| compound | symmetry | system | method | remark | result |
|---|---|---|---|---|---|
| intermetallic Au3Cu7 | P-1 | neutral Cu-on-Au antisite (next to 2 Au and 10 Cu), 30-atom host supercell | vdW-DF-cx | - | DOS within ~0.4 eV of EF 0.286 states/eV per atom |
| CsPbBiCl6 (cesium lead bismuth chloride) | P312 | neutral interstitial Cs, 27 atoms per supercell, pure elements as reference | PET-OMat-S (machine-learned potential) | - | formation energy -1.5 eV |
| ordered Hf2CSi0.5Ge0.5 | P-6m2 | (11-20) surface, 6.5 Å thick layer | r²SCAN | doubtful: the cell's symmetry or starting geometry may have kept it from a lower structure | DOS within ~0.2 eV of EF 0.571 states/eV per atom |
| Pd9Ni2Te (palladium nickel telluride) | P4/mmm | - | DFT-LDA | - | DOS within ~0.4 eV of EF 1.444 states/eV per atom; spin polarization near the Fermi level -25.10 %; maximum site-projected spin moment 0.630 μB |
| intermetallic Ir4Ni5 | I4/mmm | (1 1 0) surface, 16.5 Å thick layer | r²SCAN+rVV10 | - | E_vac − EF 5.3 eV |
| intermetallic CrCo2 | Cmcm | (0 0 1) surface, 9.8 Å thick layer | GGA-PBEsol | doubtful | specific surface energy 3.1 J/m² |
| Bi5SbS4Te5 | Cm | sheet, 2 layers | SG4 | - | me* 0.11 m₀ |
| Ca2LaAlN | P4/mmm | neutral Ca vacancy, 30-atom cell, from the pure elements | r²SCAN+SOC | - | formation energy 2.4 eV |